DFT results

- Hg1 Te6 Zn5 [P3m1]: SevenNet-l3i5 (machine-learned potential) B_0 42 GPa